First-principles data

With r²SCAN with spin–orbit coupling, we obtain for holes in MgF2 (Pa-3) (remark: The holes are so heavy that they may hop rather than move in bands, which the calculation assumes) a Seebeck coefficient α for a doping density of 1e+18/cm³ at 600 K of 902 μV/K, a Seebeck coefficient α for a doping density of 1e+19/cm³ at 600 K of 703 μV/K, a Seebeck coefficient α for a doping density of 1e+20/cm³ at 600 K of 505 μV/K and a Seebeck coefficient α for a doping density of 1e+21/cm³ at 600 K of 308 μV/K.

With HSE06 with spin–orbit coupling, we obtain for electrons as charge carriers in OsGe2 (C2/m) a Seebeck coefficient α for a doping density of 1e+18/cm³ at 600 K of 87 μV/K, a Seebeck coefficient α for a doping density of 1e+19/cm³ at 600 K of -24 μV/K, a Seebeck coefficient α for a doping density of 1e+20/cm³ at 600 K of -211 μV/K and a Seebeck coefficient α for a doping density of 1e+21/cm³ at 600 K of -83 μV/K.

Calculations on holes in Al2Si2O7 (C2/m) with HSE06 with spin–orbit coupling yield a Seebeck coefficient α for a doping density of 1e+18/cm³ at 600 K of 843 μV/K, a Seebeck coefficient α for a doping density of 1e+19/cm³ at 600 K of 645 μV/K, a Seebeck coefficient α for a doping density of 1e+20/cm³ at 600 K of 447 μV/K and a Seebeck coefficient α for a doping density of 1e+21/cm³ at 600 K of 250 μV/K.

Calculations on electrons as charge carriers in MgGeP2 (P-4m2) with r²SCAN with spin–orbit coupling (remark: The undoped crystal's own electrons and holes change the coefficient by 10 μV/K or more up to 10¹⁸ per cm³ at 600 K and up to 10¹⁹ at 900 K, and the second set's often at heavier doping and lower temperature too. Those values hang on the gap, and on giving electrons and holes the same relaxation time. r2SCAN usually makes a gap too narrow. HSE06 gives these bands a gap of 1.01 eV) yield a Seebeck coefficient α for a doping density of 1e+18/cm³ at 600 K of -411 μV/K, a Seebeck coefficient α for a doping density of 1e+19/cm³ at 600 K of -284 μV/K and a Seebeck coefficient α for a doping density of 1e+20/cm³ at 600 K of -120 μV/K.